Relaxed structures from a DFT study of an ordered alloy with Mn on 1 of 8 Ga sites in GaAs (F-43m); neutral Ga7MnAs8 cell of symmetry F-43m, in tension along [111]

They can include metastable forms, forms that only their symmetry keeps from distorting, and reference structures, such as a clean host or a free molecule. Many lattices were held, and may come from another functional.

The crystal with its guest (Ga7MnAs8, net moment 4 μB), relaxed in r2SCAN with its tensile strain held at 1% and its other strains free:
{"group": "R3m", "cell": {"a": 8.012, "c": 19.867}, "sites": [["As", "3a", 0, 0, 0.3753], ["As", "3a", 0, 0, 0.8749], ["As", "9b", 0.0002, 0.5001, 0.8753], ["As", "9b", 0.1667, 0.3335, 0.7088], ["Ga", "3a", 0, 0, 0.4999], ["Ga", "9b", 0.0013, 0.5006, 0.4995], ["Ga", "9b", 0.1671, 0.3343, 0.3333], ["Mn", "3a", 0, 0, 0.9992]]}

The crystal with its guest (Ga7MnAs8, net moment 4 μB), relaxed in r2SCAN with its tensile strain held at 2.5% and its other strains free:
{"group": "R3m", "cell": {"a": 7.985, "c": 20.162}, "sites": [["As", "3a", 0, 0, 0.1252], ["As", "3a", 0, 0, 0.6241], ["As", "9b", 0.0008, 0.5004, 0.6239], ["As", "9b", 0.1669, 0.3338, 0.4577], ["Ga", "3a", 0, 0, 0.5002], ["Ga", "9b", 0.0007, 0.5003, 0.0003], ["Ga", "9b", 0.1674, 0.3348, 0.8342], ["Mn", "3a", 0, 0, 0.0021]]}

The crystal with its guest (Ga7MnAs8, net moment 4 μB), relaxed in r2SCAN with its tensile strain held at 5% and its other strains free:
{"group": "R3m", "cell": {"a": 7.943, "c": 20.654}, "sites": [["As", "3a", 0, 0, 0.1252], ["As", "3a", 0, 0, 0.6235], ["As", "9b", 0.0016, 0.5008, 0.623], ["As", "9b", 0.1671, 0.3341, 0.4572], ["Ga", "3a", 0, 0, 0.5002], ["Ga", "9b", 0.0001, 0.5001, 0.0008], ["Ga", "9b", 0.1677, 0.3355, 0.8348], ["Mn", "3a", 0, 0, 0.0038]]}

The crystal with its guest (Ga7MnAs8, net moment 4 μB), relaxed in r2SCAN with its tensile strain held at 7.5% and its other strains free:
{"group": "R3m", "cell": {"a": 7.909, "c": 21.146}, "sites": [["As", "3a", 0, 0, 0.1254], ["As", "3a", 0, 0, 0.6229], ["As", "9b", 0.0026, 0.5013, 0.6224], ["As", "9b", 0.1673, 0.3345, 0.4569], ["Ga", "3a", 0, 0, 0.5], ["Ga", "9b", 0.1668, 0.3335, 0.3344], ["Ga", "9b", 0.1678, 0.3357, 0.8351], ["Mn", "3a", 0, 0, 0.0053]]}

The crystal with its guest (Ga7MnAs8, net moment 4 μB), relaxed in r2SCAN with its tensile strain held at 10% and its other strains free:
{"group": "R3m", "cell": {"a": 7.883, "c": 21.637}, "sites": [["As", "3a", 0, 0, 0.1259], ["As", "3a", 0, 0, 0.6225], ["As", "9b", 0.0035, 0.5018, 0.6221], ["As", "9b", 0.1674, 0.3349, 0.4567], ["Ga", "3a", 0, 0, 0.4995], ["Ga", "9b", 0.1669, 0.3338, 0.3343], ["Ga", "9b", 0.1678, 0.3356, 0.8354], ["Mn", "3a", 0, 0, 0.0067]]}

The crystal with its guest (Ga7MnAs8, net moment 4 μB), relaxed in r2SCAN with its tensile strain held at 12.5% and its other strains free:
{"group": "R3m", "cell": {"a": 7.865, "c": 22.129}, "sites": [["As", "3a", 0, 0, 0.1266], ["As", "3a", 0, 0, 0.6224], ["As", "9b", 0.0047, 0.5023, 0.622], ["As", "9b", 0.1677, 0.3353, 0.4568], ["Ga", "3a", 0, 0, 0.4988], ["Ga", "9b", 0.1669, 0.3338, 0.3338], ["Ga", "9b", 0.1675, 0.3351, 0.8355], ["Mn", "3a", 0, 0, 0.008]]}

The crystal with its guest (Ga7MnAs8, net moment 4.1 μB), relaxed in r2SCAN with its tensile strain held at 15% and its other strains free:
{"group": "R3m", "cell": {"a": 7.853, "c": 22.621}, "sites": [["As", "3a", 0, 0, 0.1274], ["As", "3a", 0, 0, 0.6225], ["As", "9b", 0.006, 0.503, 0.6222], ["As", "9b", 0.168, 0.3359, 0.4572], ["Ga", "3a", 0, 0, 0.4977], ["Ga", "9b", 0.167, 0.3339, 0.3328], ["Ga", "9b", 0.1673, 0.3346, 0.8356], ["Mn", "3a", 0, 0, 0.0091]]}

The crystal with its guest (Ga7MnAs8, net moment 4.5 μB), relaxed in r2SCAN with its tensile strain held at 20% and its other strains free:
{"group": "R3m", "cell": {"a": 7.856, "c": 23.604}, "sites": [["As", "3a", 0, 0, 0.3807], ["As", "3a", 0, 0, 0.8656], ["As", "9b", 0.1669, 0.3337, 0.2025], ["As", "9b", 0.1777, 0.3554, 0.7117], ["Ga", "3a", 0, 0, 0.4955], ["Ga", "9b", 0.1698, 0.3396, 0.8269], ["Ga", "9b", 0.1706, 0.3411, 0.351], ["Mn", "3a", 0, 0, 0.9818]]}

The crystal with its guest (Ga7MnAs8, net moment 4.1 μB), relaxed in r2SCAN with its tensile strain held at 18.75% and its other strains free:
{"group": "R3m", "cell": {"a": 7.851, "c": 23.359}, "sites": [["As", "3a", 0, 0, 0.3764], ["As", "3a", 0, 0, 0.8707], ["As", "9b", 0.0036, 0.5018, 0.8745], ["As", "9b", 0.171, 0.342, 0.7104], ["Ga", "3a", 0, 0, 0.5048], ["Ga", "9b", 0.0001, 0.5, 0.4979], ["Ga", "9b", 0.1667, 0.3334, 0.337], ["Mn", "3a", 0, 0, 0.9889]]}

The crystal with its guest (Ga7MnAs8, net moment 4.1 μB), relaxed in r2SCAN with its tensile strain held at 16.58% and its other strains free:
{"group": "R3m", "cell": {"a": 7.85, "c": 22.932}, "sites": [["As", "3a", 0, 0, 0.128], ["As", "3a", 0, 0, 0.623], ["As", "9b", 0.0071, 0.5035, 0.6223], ["As", "9b", 0.1681, 0.3362, 0.4578], ["Ga", "3a", 0, 0, 0.4969], ["Ga", "9b", 0.1668, 0.3336, 0.3316], ["Ga", "9b", 0.1671, 0.3342, 0.8356], ["Mn", "3a", 0, 0, 0.0099]]}

The crystal with its guest (Ga7MnAs8, net moment 4.1 μB), relaxed in r2SCAN with its tensile strain held at 17.5% and its other strains free:
{"group": "R3m", "cell": {"a": 7.85, "c": 23.113}, "sites": [["As", "3a", 0, 0, 0.1284], ["As", "3a", 0, 0, 0.6232], ["As", "9b", 0.0077, 0.5038, 0.6226], ["As", "9b", 0.1682, 0.3364, 0.4582], ["Ga", "3a", 0, 0, 0.4965], ["Ga", "9b", 0.1667, 0.3334, 0.331], ["Ga", "9b", 0.167, 0.3339, 0.8354], ["Mn", "3a", 0, 0, 0.0103]]}

The crystal with its guest (Ga7MnAs8, net moment 4 μB), relaxed in PBEsol with its tensile strain held at 1% and its other strains free:
{"group": "R3m", "cell": {"a": 7.979, "c": 19.782}, "sites": [["As", "3a", 0, 0, 0.1234], ["As", "3a", 0, 0, 0.6246], ["As", "9b", 0.005, 0.5025, 0.6251], ["As", "9b", 0.1668, 0.3335, 0.458], ["Ga", "3a", 0, 0, 0.5001], ["Ga", "9b", 0.0009, 0.5004, 0], ["Ga", "9b", 0.1672, 0.3344, 0.8338], ["Mn", "3a", 0, 0, 0.0009]]}

The crystal with its guest (Ga7MnAs8, net moment 4 μB), relaxed in PBEsol with its tensile strain held at 2.5% and its other strains free:
{"group": "R3m", "cell": {"a": 7.949, "c": 20.076}, "sites": [["As", "3a", 0, 0, 0.376], ["As", "3a", 0, 0, 0.8765], ["As", "9b", 0.0004, 0.5002, 0.8757], ["As", "9b", 0.1695, 0.3391, 0.7089], ["Ga", "3a", 0, 0, 0.4997], ["Ga", "9b", 0.0014, 0.5007, 0.4991], ["Ga", "9b", 0.167, 0.334, 0.3329], ["Mn", "3a", 0, 0, 0.9979]]}

The crystal with its guest (Ga7MnAs8, net moment 4 μB), relaxed in PBEsol with its tensile strain held at 5% and its other strains free:
{"group": "R3m", "cell": {"a": 7.905, "c": 20.566}, "sites": [["As", "3a", 0, 0, 0.3768], ["As", "3a", 0, 0, 0.8765], ["As", "9b", 0.0008, 0.5004, 0.8763], ["As", "9b", 0.1701, 0.3403, 0.7098], ["Ga", "3a", 0, 0, 0.4997], ["Ga", "9b", 0.0019, 0.501, 0.4985], ["Ga", "9b", 0.1668, 0.3336, 0.3323], ["Mn", "3a", 0, 0, 0.9962]]}

The crystal with its guest (Ga7MnAs8, net moment 4 μB), relaxed in PBEsol with its tensile strain held at 7.5% and its other strains free:
{"group": "R3m", "cell": {"a": 7.866, "c": 21.056}, "sites": [["As", "3a", 0, 0, 0.3775], ["As", "3a", 0, 0, 0.8765], ["As", "9b", 0.0013, 0.5007, 0.8766], ["As", "9b", 0.1707, 0.3414, 0.7105], ["Ga", "3a", 0, 0, 0.4998], ["Ga", "9b", 0.0003, 0.5001, 0.9986], ["Ga", "9b", 0.0023, 0.5011, 0.4981], ["Mn", "3a", 0, 0, 0.9948]]}

The crystal with its guest (Ga7MnAs8, net moment 4 μB), relaxed in PBEsol with its tensile strain held at 10% and its other strains free:
{"group": "R3m", "cell": {"a": 7.836, "c": 21.545}, "sites": [["As", "3a", 0, 0, 0.3779], ["As", "3a", 0, 0, 0.8763], ["As", "9b", 0.0018, 0.5009, 0.8768], ["As", "9b", 0.1711, 0.3422, 0.7109], ["Ga", "3a", 0, 0, 0.5001], ["Ga", "9b", 0.0007, 0.5004, 0.9984], ["Ga", "9b", 0.0024, 0.5012, 0.4978], ["Mn", "3a", 0, 0, 0.9937]]}

The crystal with its guest (Ga7MnAs8, net moment 4 μB), relaxed in PBEsol with its tensile strain held at 12.5% and its other strains free:
{"group": "R3m", "cell": {"a": 7.813, "c": 22.035}, "sites": [["As", "3a", 0, 0, 0.378], ["As", "3a", 0, 0, 0.8757], ["As", "9b", 0.002, 0.501, 0.877], ["As", "9b", 0.1717, 0.3434, 0.7111], ["Ga", "3a", 0, 0, 0.5005], ["Ga", "9b", 0.0007, 0.5004, 0.9986], ["Ga", "9b", 0.0022, 0.5011, 0.4978], ["Mn", "3a", 0, 0, 0.9925]]}

The crystal with its guest (Ga7MnAs8, net moment 4.1 μB), relaxed in PBEsol with its tensile strain held at 15% and its other strains free:
{"group": "R3m", "cell": {"a": 7.799, "c": 22.525}, "sites": [["As", "3a", 0, 0, 0.3782], ["As", "3a", 0, 0, 0.8751], ["As", "9b", 0.0025, 0.5013, 0.8769], ["As", "9b", 0.1724, 0.3448, 0.711], ["Ga", "3a", 0, 0, 0.5013], ["Ga", "9b", 0.0007, 0.5004, 0.9992], ["Ga", "9b", 0.0018, 0.5009, 0.4977], ["Mn", "3a", 0, 0, 0.9914]]}

The crystal with its guest (Ga7MnAs8, net moment 4.1 μB), relaxed in PBEsol with its tensile strain held at 20% and its other strains free:
{"group": "R3m", "cell": {"a": 7.786, "c": 23.504}, "sites": [["As", "3a", 0, 0, 0.3773], ["As", "3a", 0, 0, 0.8729], ["As", "9b", 0.004, 0.502, 0.8754], ["As", "9b", 0.1742, 0.3483, 0.7099], ["Ga", "3a", 0, 0, 0.5041], ["Ga", "9b", 0.0003, 0.5001, 0.498], ["Ga", "9b", 0.0005, 0.5002, 0.0022], ["Mn", "3a", 0, 0, 0.9892]]}

The crystal with its guest (Ga7MnAs8, net moment 4.1 μB), relaxed in PBEsol with its tensile strain held at 17.5% and its other strains free:
{"group": "R3m", "cell": {"a": 7.79, "c": 23.014}, "sites": [["As", "3a", 0, 0, 0.3777], ["As", "3a", 0, 0, 0.8742], ["As", "9b", 0.0033, 0.5016, 0.8762], ["As", "9b", 0.1733, 0.3465, 0.7106], ["Ga", "3a", 0, 0, 0.5026], ["Ga", "9b", 0.0005, 0.5003, 0.0006], ["Ga", "9b", 0.0013, 0.5006, 0.4977], ["Mn", "3a", 0, 0, 0.9902]]}

The crystal with its guest (Ga7MnAs8, net moment 4.7 μB), relaxed in PBEsol with its tensile strain held at 22.5% and its other strains free:
{"group": "R3m", "cell": {"a": 7.805, "c": 23.993}, "sites": [["As", "3a", 0, 0, 0.3831], ["As", "3a", 0, 0, 0.8648], ["As", "9b", 0.1672, 0.3344, 0.1998], ["As", "9b", 0.1843, 0.3686, 0.7119], ["Ga", "3a", 0, 0, 0.4921], ["Ga", "9b", 0.1708, 0.3417, 0.8242], ["Ga", "9b", 0.1728, 0.3455, 0.3581], ["Mn", "3a", 0, 0, 0.9779]]}

The crystal with its guest (Ga7MnAs8, net moment 4 μB), relaxed in RPBE with its tensile strain held at 1% and its other strains free:
{"group": "R3m", "cell": {"a": 8.19, "c": 20.303}, "sites": [["As", "3a", 0, 0, 0.3753], ["As", "3a", 0, 0, 0.876], ["As", "9b", 0.0002, 0.5001, 0.8753], ["As", "9b", 0.1682, 0.3365, 0.7084], ["Ga", "3a", 0, 0, 0.4999], ["Ga", "9b", 0.0013, 0.5006, 0.4995], ["Ga", "9b", 0.1671, 0.3343, 0.3333], ["Mn", "3a", 0, 0, 0.9992]]}

The crystal with its guest (Ga7MnAs8, net moment 4 μB), relaxed in RPBE with its tensile strain held at 2.5% and its other strains free:
{"group": "R3m", "cell": {"a": 8.166, "c": 20.605}, "sites": [["As", "3a", 0, 0, 0.3758], ["As", "3a", 0, 0, 0.8759], ["As", "9b", 0.0004, 0.5002, 0.8756], ["As", "9b", 0.1685, 0.337, 0.709], ["Ga", "3a", 0, 0, 0.4998], ["Ga", "9b", 0.0016, 0.5008, 0.4992], ["Ga", "9b", 0.167, 0.334, 0.333], ["Mn", "3a", 0, 0, 0.9982]]}

The crystal with its guest (Ga7MnAs8, net moment 4 μB), relaxed in RPBE with its tensile strain held at 5% and its other strains free:
{"group": "R3m", "cell": {"a": 8.129, "c": 21.107}, "sites": [["As", "3a", 0, 0, 0.1242], ["As", "3a", 0, 0, 0.6235], ["As", "9b", 0.0047, 0.5024, 0.6236], ["As", "9b", 0.167, 0.3341, 0.4574], ["Ga", "3a", 0, 0, 0.5001], ["Ga", "9b", 0.0001, 0.5001, 0.0008], ["Ga", "9b", 0.1677, 0.3354, 0.8346], ["Mn", "3a", 0, 0, 0.0035]]}

The crystal with its guest (Ga7MnAs8, net moment 4 μB), relaxed in RPBE with its tensile strain held at 7.5% and its other strains free:
{"group": "R3m", "cell": {"a": 8.096, "c": 21.61}, "sites": [["As", "3a", 0, 0, 0.3769], ["As", "3a", 0, 0, 0.8756], ["As", "9b", 0.0012, 0.5006, 0.8762], ["As", "9b", 0.1695, 0.3389, 0.7103], ["Ga", "3a", 0, 0, 0.5002], ["Ga", "9b", 0.0004, 0.5002, 0.999], ["Ga", "9b", 0.0024, 0.5012, 0.4985], ["Mn", "3a", 0, 0, 0.9953]]}

The crystal with its guest (Ga7MnAs8, net moment 4 μB), relaxed in RPBE with its tensile strain held at 10% and its other strains free:
{"group": "R3m", "cell": {"a": 8.069, "c": 22.113}, "sites": [["As", "3a", 0, 0, 0.1246], ["As", "3a", 0, 0, 0.6229], ["As", "9b", 0.0063, 0.5032, 0.6227], ["As", "9b", 0.1674, 0.3348, 0.4571], ["Ga", "3a", 0, 0, 0.4993], ["Ga", "9b", 0.1671, 0.3341, 0.3344], ["Ga", "9b", 0.1679, 0.3359, 0.8349], ["Mn", "3a", 0, 0, 0.0057]]}

The crystal with its guest (Ga7MnAs8, net moment 4 μB), relaxed in RPBE with its tensile strain held at 12.5% and its other strains free:
{"group": "R3m", "cell": {"a": 8.054, "c": 22.615}, "sites": [["As", "3a", 0, 0, 0.1253], ["As", "3a", 0, 0, 0.6229], ["As", "9b", 0.0073, 0.5037, 0.6228], ["As", "9b", 0.1676, 0.3352, 0.4572], ["Ga", "3a", 0, 0, 0.4986], ["Ga", "9b", 0.1671, 0.3342, 0.334], ["Ga", "9b", 0.1678, 0.3356, 0.8349], ["Mn", "3a", 0, 0, 0.0068]]}

The crystal with its guest (Ga7MnAs8, net moment 4 μB), relaxed in RPBE with its tensile strain held at 17.5% and its other strains free:
{"group": "R3m", "cell": {"a": 8.041, "c": 23.62}, "sites": [["As", "3a", 0, 0, 0.3761], ["As", "3a", 0, 0, 0.8726], ["As", "9b", 0.0032, 0.5016, 0.8748], ["As", "9b", 0.1716, 0.3432, 0.7094], ["Ga", "3a", 0, 0, 0.5048], ["Ga", "9b", 0.0008, 0.5004, 0.499], ["Ga", "9b", 0.001, 0.5005, 0.002], ["Mn", "3a", 0, 0, 0.991]]}

The crystal with its guest (Ga7MnAs8, net moment 4 μB), relaxed in RPBE with its tensile strain held at 15% and its other strains free:
{"group": "R3m", "cell": {"a": 8.043, "c": 23.118}, "sites": [["As", "3a", 0, 0, 0.1262], ["As", "3a", 0, 0, 0.6233], ["As", "9b", 0.0085, 0.5042, 0.6233], ["As", "9b", 0.168, 0.3359, 0.4577], ["Ga", "3a", 0, 0, 0.4969], ["Ga", "9b", 0.1672, 0.3344, 0.3329], ["Ga", "9b", 0.1675, 0.335, 0.8347], ["Mn", "3a", 0, 0, 0.008]]}

The crystal with its guest (Ga7MnAs8, net moment 4.5 μB), relaxed in RPBE with its tensile strain held at 20% and its other strains free:
{"group": "R3m", "cell": {"a": 8.047, "c": 24.123}, "sites": [["As", "3a", 0, 0, 0.3808], ["As", "3a", 0, 0, 0.8665], ["As", "9b", 0.1672, 0.3345, 0.2012], ["As", "9b", 0.1794, 0.3587, 0.711], ["Ga", "3a", 0, 0, 0.4941], ["Ga", "9b", 0.1701, 0.3401, 0.8269], ["Ga", "9b", 0.1711, 0.3422, 0.3531], ["Mn", "3a", 0, 0, 0.9819]]}
